DFT results

formula & space group & measured & theory & remark & Hill shear modulus [GPa] & Young's modulus (Voigt–Reuss–Hill average) [GPa] & elastic stiffness constant C$_{11}$ [GPa] & elastic stiffness constant C$_{12}$ [GPa] & elastic stiffness constant C$_{44}$ [GPa] & isotropic Poisson ratio (VRH) \\
\hline
CoPt & #221 & CoPt (phase not stated): Young's modulus = 196.13 GPa (tempered after quenching, partly ordered) & EAM (force field) & doubtful: the cell is unstable against strain in DFT & 40.94 & 116.0 & 245.6 & 226.7 & 95.85 & 0.417 \\